We ran PBEsol on HfTa₂Nb₂N₅ (I4mm) and found that its lowest optical phonon at the zone centre (negative if imaginary) is 53.63 cm⁻¹.

When Sr3HfTi2O9 (P4/mmm) (-0.8% biaxial strain in the (110) plane) is calculated with MACE-MPA-0+D3(BJ) (machine-learned potential), the volume is 12.6 Å³ per atom.

When InGaN₂ (P3m1) is calculated with PET-OMat-S+D3(BJ) (machine-learned potential), the volume is 13.6 Å³ per atom.

When Ti₃InN₄ (Pm3̄m) is calculated with rSCAN (remark: doubtful: it includes the strain energy of another functional's geometry), the formation energy is -1.22 eV per atom.